First-principles data

We ran PET-MAD-S 1.6 (machine-learned potential) on Al3P2As (Imm2) (remark: without LO-TO splitting) and found that its highest Γ-point phonon frequency is 429 1/cm.
We ran DFT-r2SCAN on HfTi2N3 (P-3m1) and found that its density of electronic states g(E) within roughly 0.2 eV on either side of the Fermi level is 0.360 states/eV per atom.
We ran DFT-PBEsol on B2 CuY and found that its electrical resistivity at 300 K is 17.3 μΩ cm.
We ran DFT-PBEsol on AlB2-type titanium diboride (P6/mmm) (at 1.5 GPa) and found that its 300 K lattice-scattering resistivity in the basal plane is 5.881 μΩ cm, its phonon-limited resistivity along the c axis at 300 K is 7.399 μΩ cm, its EPC constant λ is 0.114 and its electron mean free path at 300 K is 41.93 nm. In experiments on TiB2 (P6/mmm) at ambient pressure, the resistivity is 7 μΩ cm and the resistivity is 6.5 μΩ cm (single crystal, along c, 293 K).